Computed values

* W diffusing along a symmetric Σ5 (310)[001] tilt boundary in BCC molybdenum: RPBE (remark: the same calculation in r2SCAN missed its lab check) activation energy for migration of the W–vacancy pair on Mo sites along [001] 1.42 eV, activation energy for migration of the W–vacancy pair on Mo sites along [1-30] 1.58 eV, W interstitial(cy) migration barrier along [001] 0.84 eV, W interstitial(cy) migration barrier along [1-30] 1.26 eV